First-principles data

Within PBEsol, neutral Mn$_{Pd}$ in MnPd$_2$Li (Fm$\bar{3}$m) (simulation box of 32 atoms) is found to have a density of states within about 0.4 eV of the Fermi level of 0.407 states/eV per atom, a spin polarisation near the Fermi level of -23.23 %, a net spin moment of the cell of 39.12 μB and a largest spin moment on one atom of 3.768 μB.

Within PET-OMAD-S (machine-learned potential), Si$_2$CGe (R3m) is found to have a volume of 15.0 Å³ per atom.

Bi substituting for Sn in K2SnAs2 (C2/c) (1 in 6) was studied in r2SCAN, where its lattice constant a equals 10.09 Å, its lattice constant b equals 13.54 Å, its lattice constant c equals 6.993 Å, its mean distance from the doped site to its 4 nearest neighbours equals 2.801 Å and its change in volume per atom equals 1.376 %.

The (010) surface of Ni5CuAl6 (Cmmm) (18.3 Å film) was studied in PBEsol, where its work function equals 4.78 eV.

Within LDA, neutral Al$_{Zr}$ (8-fold site) in Zr$_4$Al$_3$ (Cmmm) (28-atom supercell, Al-rich conditions) (remark: doubtful: it includes the strain energy of another functional's geometry) is found to have a formation energy of 0.16 eV.

Within PBE, Ba$_4$ZrTiSn$_2$O$_{12}$ (I4/mmm) is found to have a mean electron effective mass of 0.30 electron masses.

Within PBE, a (100) slab of ordered Si$_{1.5}$Ge$_{0.5}$C (C2) (10.2 Å thin film) is found to have an electron affinity of 4.60 eV.

A (11$\bar{2}$0) slab of FeNiAs$_4$ (R$\bar{3}$m) (6.1 Å thin film) was studied in rSCAN (remark: doubtful: it includes the strain energy of another functional's geometry), where its surface energy equals 0.53 J/m².